First-principles data

Task: estimate the ωB97M-V/SMD//B3LYP-D4 result for the third transition state in the aqueous cleavage of the In-Sb bond of In(OH)2(H2O)-SbH2 (a cluster model of InSb) by HBr (3 further explicit waters, etchant at 1 mol/L, its parts already together, a path on which the metal first binds the new group; at this point: In-Sb breaks).
Answer: Wiberg bond index (WBI) for the In-Sb bond to the departing group 0.26, IAO-derived charge of the indium center 1.35 e and IAO partial charge of the leaving antimony atom 0.44 e